{"formula": "orthorhombic Al3Co3Ru3Zr2Hf", "sg": "#44", "xc": "r²SCAN+rVV10", "E_mix (ref. HfRuCoAl and ZrRuCoAl, both F-43m) [meV atom⁻¹]": 0.341}
{"formula": "orthorhombic Al3Co3Ru3ZrHf2", "sg": "#44", "xc": "HISS", "E_mix (ref. HfRuCoAl and ZrRuCoAl, both F-43m) [meV atom⁻¹]": 0.202}